DFT results

With rev-vdW-DF2, we obtain for CH3O(a) → CH3(a) + O(a) on the Si-terminated (110) face of Mo5Si3 a d_TS(C-O), breaking bond of 2.24 Å, an abs(ν_imag) at the TS, rigid slab of 254 cm^-1, a transition-state net Bader charge of the adsorbate of -1.14 e and a ZPVE correction to the forward barrier height of -0.16 eV.

With rev-vdW-DF2, we obtain for the decomposition of surface-bound CH3OH to surface-bound CH3 and OH on aluminum-terminated Ni2Al3(10-11) a d_TS(C-O), breaking bond of 2.06 Å, an abs(ν_imag) at the TS, rigid slab of 390 cm^-1, a transition-state net Bader charge of the adsorbate of -0.60 e and a ZPVE correction to the forward barrier height of -0.16 eV.

Calculations on CH3OH* dissociation to CH3* and OH* on the Si termination of ZrSi2(021) (c < a < b setting) with rev-vdW-DF2 (remark: a lower path, on which other bonds change too, may exist) yield a d_TS(C-O), breaking bond of 2.10 Å, an abs(ν_imag) at the TS, rigid slab of 411 cm^-1, a transition-state net Bader charge of the adsorbate of -0.52 e and a ZPVE correction to the forward barrier height of -0.15 eV.

Calculations on HCO* → CH* + O* over the clean Al-terminated D023-ZrAl3(110) surface with rev-vdW-DF2 yield a d_TS(C-O), breaking bond of 1.80 Å, an abs(ν_imag) at the TS, rigid slab of 297 cm^-1, a transition-state net Bader charge of the adsorbate of -2.37 e and a ZPVE correction to the forward barrier height of -0.07 eV.

Calculations on the reaction Ru(PhEt)(chd)* + O* → Ru(PhEt)* + cyclo[CH(O)CH2CH2CHCHCH]* on Ru(10-15) (PhEt: ethylbenzene, chd: 1,3-cyclohexadiene) with rev-vdW-DF2 (remark: the saddle is only one stage's, and another may be higher; the barrier may be too low, as DFT didn't follow the whole path; the barrier may be far too high, as the path may not begin at the reactant's lowest pose; the path may not begin at the reactant's pose; DFT didn't follow the whole path; the saddle is mainly another motion than the bond's breaking) yield a d(C–O) at the transition state for the incipient bond of 1.45 Å, an abs(ν_imag) at the TS, rigid slab of 53 cm^-1, a transition-state net Bader charge of the adsorbate of -0.93 e and a ZPVE correction to the forward barrier height of -0.01 eV.